Simulation summary

[r²SCAN+D3(BJ)] ZrTeBrI [No. 160]: heat of formation = -0.82 eV atom⁻¹
[DFT-r2SCAN] copper platinum fluoride (CuPtF6) [No. 163]: heat of formation = -1.63 eV atom⁻¹
[DFT-HSE06] cesium sodium palladium selenide (CsNaPdSe2) [No. 44]: heat of formation = -0.92 eV atom⁻¹
[rev-vdW-DF2] WTi2S6 [P-6m2]: heat of formation = -1.18 eV atom⁻¹
[DFT-PBEsol] cubic spinel MgV2O4 (remark: not the ground state): heat of formation = -2.48 eV atom⁻¹
[SevenNet-l3i5 (machine-learned potential)] Al2SbAs [P-6m2]: heat of formation = -0.12 eV atom⁻¹
[DFT-r2SCAN] silver gallium tin selenide (AgGaSnSe4) [No. 74]: heat of formation = -0.42 eV atom⁻¹
[vdW-DF2] intermetallic CdLi5 [No. 189] (remark: doubtful: it includes the strain energy of another functional's geometry): heat of formation = -0.16 eV atom⁻¹
[SCAN] Cu2GeS3 [No. 8], Cm configuration (remark: doubtful: it includes the strain energy of another functional's geometry): heat of formation = -0.34 eV atom⁻¹; vs lab value: Cu2GeS3 (Cc): formation enthalpy = -226 kJ/mol (298 K, EMF)
[WC] calcium lead oxide (Ca2Pb3O8) [No. 12] (remark: doubtful: it includes the strain energy of another functional's geometry): heat of formation = -1.68 eV atom⁻¹
[DFT-PBEsol] lanthanum nickel sulfide (LaNi2S4) [No. 88]: heat of formation = -0.95 eV atom⁻¹
[BLYP] magnesium copper zinc oxide (MgCu2Zn3O6) [No. 157] (remark: doubtful: it includes the strain energy of another functional's geometry): heat of formation = -1.41 eV atom⁻¹
[RPA@PBEsol] tantalum cobalt boride (TaCo2B4) [No. 71] (remark: doubtful: it includes the strain energy of another functional's geometry): heat of formation = -0.46 eV atom⁻¹
[DFT-r2SCAN] AuGaSTe [Cc]: heat of formation = -0.39 eV atom⁻¹
[RPA@r²SCAN] Ru3Al4 [R-3m]: heat of formation = -0.48 eV atom⁻¹
[r²SCAN+D3(BJ)] GeO [No. 51]: heat of formation = -1.06 eV atom⁻¹; vs lab value: GeO (phase not stated): formation enthalpy = -261.9 kJ/mol (298 K)
[optB88-vdW] indium gallium aluminum arsenide (In2GaAl2As5) [No. 119]: heat of formation = -0.40 eV atom⁻¹
[DFT-r2SCAN] PdPt2AsTe [No. 11]: heat of formation = -0.24 eV atom⁻¹
[vdW-DF-C09] Pt4AuCu5 [P4/mmm] (remark: doubtful: it includes the strain energy of another functional's geometry): heat of formation = -0.10 eV atom⁻¹
[rVV10] Sr2N [R-3m]: heat of formation = -0.66 eV atom⁻¹
[BEEF-vdW] hafnium titanium manganese germanide (HfTiMn3Ge4) [No. 42] (remark: doubtful: it includes the strain energy of another functional's geometry): heat of formation = -0.29 eV atom⁻¹
[DFT-r2SCAN] intermetallic NiAg2CuSn2 [No. 71] (remark: doubtful: it includes the strain energy of another functional's geometry): heat of formation = 0.08 eV atom⁻¹
[DFT-PBEsol] Co4Pt4Ni [I4/mmm]: heat of formation = -0.05 eV atom⁻¹
[SCAN] Lu2AlNbO7 [Cm] (remark: doubtful: it includes the strain energy of another functional's geometry): heat of formation = -3.50 eV atom⁻¹
[r²SCAN+rVV10] hafnium titanium vanadium sulfide (HfTiVS6) [No. 149] (remark: doubtful: it includes the strain energy of another functional's geometry): heat of formation = -1.48 eV atom⁻¹
[DFT-HSE06] ruthenium gold fluoride (RuAuF6) [No. 166] (remark: doubtful: it includes the strain energy of another functional's geometry): heat of formation = -1.45 eV atom⁻¹
[PET-MAD-S 1.6 (machine-learned potential)] intermetallic ScZr4In [No. 65]: heat of formation = -0.19 eV atom⁻¹
[MACE-MPA-0 (machine-learned potential)] NaCuBi2O2Se2 [No. 115]: heat of formation = -0.83 eV atom⁻¹
[PET-OMat-S (machine-learned potential)] intermetallic La3Co7Pd2 [No. 166]: heat of formation = -0.14 eV atom⁻¹
[r²SCAN+rVV10] Tl2MnSiTe4 [No. 121]: heat of formation = -0.36 eV atom⁻¹
[PET-OMat-S (machine-learned potential)] intermetallic Pd4In3Sn2 [No. 12]: heat of formation = -0.39 eV atom⁻¹
[AM05] V5W3Pd4 [Imm2] (remark: doubtful: it includes the strain energy of another functional's geometry): heat of formation = -0.13 eV atom⁻¹